Simulation summary

Within TM, BiSbV2O8 [I-4] is found to have a calculated E_gap of 1.5 eV.